Computed values

HISS gives a S_Cl center in CsCdCl2Br (No. 123) (site fraction 1/12) a calculated E_LUMO − E_HOMO of 2.681 eV, a net μ_spin per cell of 1 μ_B and a largest on-site spin moment of 0.727 μ_B.
r2SCAN+rVV10 gives Cr substituting for Ge in chalcopyrite ZnGeAs2 (I-42d) (1 in 8) a net μ_spin per cell of 2 μ_B and a largest on-site spin moment of 2.608 μ_B.
r²SCAN predicts that a Cu_Zn center in TiZnIn2 (No. 123) (site fraction 1/8) has a DOS within ~0.4 eV of EF of 0.350 states/eV per atom.
GGA-PBEsol predicts that a neutral Zn vacancy (site 3 of 4) in Mg3ScZn8 (P3m1) (36-atom cell, from the pure elements) (remark: doubtful) has a formation energy E_f of 1.03 eV.
r2SCAN+D3(BJ)-ATM gives M-type LuTaO4 (No. 15) a calculated largest energy gap near the Fermi level of 4.619 eV and a calculated E_LUMO − E_HOMO of 4.619 eV.
r²SCAN predicts that the (110) surface of Ti2RuNiSb2 (I-42d) (8.5 Å film) has a surface formation energy of 1.70 J/m2.
LDA predicts that the (1 1 0) facet of TiPdNiSn (No. 216) (11.0-Å-thick slab) has a WF of 4.69 eV.
GGA-PBEsol predicts that the (11-20) facet of ZnAlAsSe (No. 160) (8.0-Å-thick slab) has an ionization energy of 5.58 eV.
mBEEF predicts that a neutral V_In center in InGaTe3 (No. 1) (30-site supercell, all Δμ = 0 relative to the elemental phases) (remark: doubtful: it includes the strain energy of another functional's geometry) has a formation energy E_f of 1.78 eV.
r²SCAN gives a neutral Te-on-Sc antisite (13-fold site) in Sc6CoTe2 (P-62m) (27-atom cell, from the pure elements) a formation energy E_f of -0.29 eV.
HSE12 predicts that Co4Ga3Ge (No. 123) has a DOS within ~0.2 eV of EF of 0.302 states/eV per atom, a spin polarization near the Fermi level of -32.18 % and a largest on-site spin moment of 1.318 μ_B.
GGA-PBEsol predicts that Ag19AuSn8 (P1) has a DOS within ~0.4 eV of EF of 0.305 states/eV per atom.